DFT results

At the GGA-PBEsol level, Al2InBP4 in P3m1 (remark: doubtful: the gap is so narrow that the bands may be crossed or inverted) shows a computed smallest direct gap of 0.073 eV.

At the MACE-MPA-0 (machine-learned potential) level, Al2Ga2P3Sb in Pm shows a formation energy of -0.4 eV/atom.